Simulation summary

[r2SCAN] BaSr4Cu2N4 (P4/ncc): bulk modulus K = 56 GPa
[r2SCAN+rVV10] CsCu2BrCl2 (P21/m): bulk modulus K = 21 GPa